A niobium substitutional on mercury in stannite Cu₂HgGeS₄ (I4̄2m, #121) (1 in 5) was studied in DFT (PBEsol), where its substitution energy equals 0.12 eV.

A phosphorus substitutional on selenium (next to 3 Cu and 1 Ti) in TiCu₆GeSe₈ (I4̄m2, #119) (1 in 16) was studied in PET-OMAD-S (machine-learned potential), where its substitution energy equals 1.10 eV.

Within DFT (r2SCAN), As substituting for Sb in Cu3SbS4 (Pmn21) (1 in 4) is found to have a substitution energy of 0.22 eV.

Within r²SCAN+rVV10, a phosphorus substitutional on sulfur (site 6 of 10) in zirconium titanium tin sulfide ZrTi₂Sn₂S₁₀ (P3m1, #156) (1 in 30) is found to have a substitution energy of 2.51 eV.

Within MACE-MPA-0 (machine-learned potential), a zinc substitutional on gallium in barium silver gallium germanide BaAgGaGe₂ (I4̄m2, #119) (1 in 5) is found to have a substitution energy of 0.00 eV.

A hafnium substitutional on zirconium in Rb₂ZrCl₂I₄ (C2/m, #12) (1 in 4) was studied in SG4 (remark: doubtful: it includes the strain energy of another functional's geometry), where its substitution energy equals -0.01 eV.

Within DFT (PBEsol), an antimony substitutional on platinum in B20 PtAl (P2₁3, #198) (1 in 16) is found to have a substitution energy of 4.26 eV.

Ga substituting for Si in NiSi (Pmmn) (1 in 16) was studied in hybrid DFT (HSE06) (remark: doubtful: it includes the strain energy of another functional's geometry), where its substitution energy equals 0.09 eV.

A manganese substitutional on titanium in ZrTiMoCu intermetallic (F4̄3m, #216) (1 in 8) was studied in DFT (PBEsol) (remark: doubtful), where its substitution energy equals 1.14 eV.

Within hybrid DFT (HSE06), a beryllium substitutional on sulfur (site 1 of 3) in Cu₂C₃S₃ (P1̄, #2) (1 in 12) (remark: doubtful: it includes the strain energy of another functional's geometry) is found to have a substitution energy of 1.55 eV.

A tantalum substitutional on zirconium in zirconium palladium arsenide ZrPd₇As₂ (I4/mmm, #139) (1 in 5) was studied in DFT (PBEsol), where its substitution energy equals 1.62 eV.

Within DFT (r2SCAN), Ge substituting for In in Mg2HfIn (P4/mmm) (1 in 8) is found to have a substitution energy of -0.24 eV.

Within SevenNet-l3i5+D3(BJ) (machine-learned potential), a cadmium substitutional on arsenic in beta-arsenic telluride (R3̄m, #166) (1 in 14) is found to have a substitution energy of -0.62 eV.

A tungsten substitutional on vanadium in tantalum vanadium molybdenum carbide Ta₂VMoC₂ (P3m1, #156) (1 in 4) was studied in N12, where its substitution energy equals 0.30 eV.

As substituting for Se (site 3 of 4) in Hf3TiSe4Te4 (P3m1) (1 in 12) was studied in r²SCAN+D3(BJ), where its substitution energy equals 1.72 eV.

Within DFT (LDA), an arsenic substitutional on germanium (5-fold site) in uranium rhodium germanide URh₂Ge₂ (Cmme, #67) (1 in 12) (remark: not the ground state; doubtful: it includes the strain energy of another functional's geometry) is found to have a substitution energy of -0.27 eV.

A phosphorus substitutional on selenium (site 5 of 5) in In₃Ga₅Se₅S₃ (P3m1, #156) (1 in 15) was studied in PET-OMat-S+D3(BJ) (machine-learned potential), where its substitution energy equals 1.79 eV.

An osmium substitutional on iron (site 1 of 4) in Sc₃Fe₈Ga intermetallic (Cm, #8) (1 in 24) was studied in DFT (PBEsol) (remark: doubtful: it relaxed to a cell whose proportions differ from the given one's by over 8%), where its substitution energy equals 0.15 eV.

Within DFT (r2SCAN), a cobalt substitutional on rhodium in L10 VRh (1 in 16) is found to have a substitution energy of 0.81 eV.

Within hybrid DFT (HSE06), a cadmium substitutional on zinc in Cu₄ZnAl intermetallic (C2/m, #12) (1 in 6) is found to have a substitution energy of 0.56 eV.

A hafnium substitutional on ruthenium in ruthenium boride Ru₂B₃ (P6₃/mmc, #194) (1 in 16) was studied in AM05 (remark: doubtful: it includes the strain energy of another functional's geometry), where its substitution energy equals 1.01 eV.

A vanadium substitutional on tantalum in Ta₂MoMn intermetallic (P4/mmm, #123) (1 in 16) was studied in N12 (remark: doubtful: it includes the strain energy of another functional's geometry), where its substitution energy equals 0.39 eV.

Within AM05, an indium substitutional on magnesium in MgSn₂ intermetallic (P6̄2m, #189) (1 in 12) (remark: doubtful: it includes the strain energy of another functional's geometry) is found to have a substitution energy of 0.14 eV.

Within PBEsol+D3, a silicon substitutional on gallium (site 3 of 6) in Ga₆AlP₆As (R3m, #160) (1 in 18) (remark: doubtful: it includes the strain energy of another functional's geometry) is found to have a substitution energy of 1.30 eV.

A lead substitutional on antimony in Ti₄AuSbN₂ (P6̄m2, #187) (1 in 4) was studied in r²SCAN+SOC, where its substitution energy equals 0.40 eV.

A platinum substitutional on iridium (6-fold site) in iridium nickel silicide Ir₃Ni₅Si₈ (Cm, #8) (1 in 6) was studied in DFT (LDA) (remark: doubtful: it includes the strain energy of another functional's geometry), where its substitution energy equals 0.18 eV.

A rhodium substitutional on palladium in lanthanum palladium fluoride LaPd₂F₈ (C2/m, #12) (1 in 6) was studied in r²SCAN+rVV10 (remark: doubtful: the cells may be in different spin or electronic states, so their differences needn't come from the stated change), where its substitution energy equals -1.27 eV.

A germanium substitutional on arsenic in CuAsSe (Pnma, #62) (1 in 8) was studied in DFT (LDA) (remark: doubtful: it includes the strain energy of another functional's geometry), where its substitution energy equals -0.27 eV.

Within WC, a tin substitutional on aluminum (site 1 of 3) in GaAl₃N₂As₂ (Pm, #6) (1 in 12) (remark: doubtful: it includes the strain energy of another functional's geometry) is found to have a substitution energy of 1.94 eV.

Pb substituting for Sn in CaLaAuSn (F-43m) (1 in 8) was studied in MACE-MPA-0 (machine-learned potential), where its substitution energy equals 0.33 eV.

Within PET-OMat-S (machine-learned potential), Ni substituting for Pd in Hf2PdCu2 (P4/mbm) (1 in 6) is found to have a substitution energy of 1.00 eV.

An aluminum substitutional on palladium in palladium boride Pd₂B (Pnnm, #58) (1 in 16) was studied in AM05 (remark: doubtful: it includes the strain energy of another functional's geometry), where its substitution energy equals 0.76 eV.